Within DFT (PBE), YPt in Pm-3m is found to have a crystal density of 11.00 g/cm³, a cohesive energy of 6.06 eV per atom and a density of states at the Fermi level of 0.54 per eV per atom.
Ta3SiB4 in Pmmm was studied in DFT (PBE), where its crystal density equals 11.88 g/cm³, its E_compound − E_competing phases equals 145 meV/atom, its cohesive energy equals 7.28 eV per atom and its density of states at the Fermi level equals 0.41 per eV per atom.
NiCoFe4O8 in R3m was studied in r2SCAN+U, where its crystal density equals 5.25 g/cm³ and its E_compound − E_competing phases equals 13 meV/atom.
K4ZnSb2 in R-3m was studied in r2SCAN+rVV10, where its crystal density equals 2.64 g/cm³, its E_compound − E_competing phases equals 7 meV/atom and its cohesive energy equals 2.11 eV per atom.